Calculated properties

When Sc2SbSe(001) surface (Pnma, orthorhombic) (film thickness 6.7 Å) is calculated with PET-OMat-S (machine-learned potential), the surface formation energy is 1.03 J/m².